Computed values

a-Si–B–Al–O (18.2 at.% Si, 9.5 at.% B, 8.7 at.% Al and 63.6 at.% O) / r²SCAN with HSE06's shift (remark: a learned potential made the glass) / calculated Eg (Tauc): 7.16 eV / n(633 nm): 1.509
amorphous Si80Na20 oxide / r²SCAN with HSE06's shift (remark: a learned potential made the glass) / calculated Eg (Tauc): 6.71 eV / n(633 nm): 1.490
amorphous Si84B16 oxynitride with 48% N / r²SCAN with HSE06's shift (remark: a learned potential made the glass) / calculated Eg (Tauc): 5.18 eV / n(633 nm): 1.724
amorphous Ge32Si24Te44 / r²SCAN with HSE06's shift (remark: a learned potential made the glass; this method failed a lab check: Tauc gap, between like materials) / calculated Eg (Tauc): 0.688 eV